According to r2SCAN+rVV10, Bi3PdSr (space group Pmn2_1) has a density of states at the Fermi level of 0.46 per eV per atom.
At the r2SCAN+rVV10 level, AuCH5SBr3 (space group P1) shows a density of states at the Fermi level of 0.045 per eV per atom.